Simulation summary

2×1 reconstruction of the clean Si(001) surface, reaction Si2H6(g) → Si2H5* + H* (dissociative adsorption; Si2H5 goes to the P atom and H to the Si atom) at the two atoms of one dimer (bare Si and bare P), cell cross-section 2.36 nm² parallel to the surface / r2SCAN+rVV10 / Si-P bond length of the newly formed bond in the product 2.28 angstrom / H-Si bond length of the newly formed bond in the product 1.49 angstrom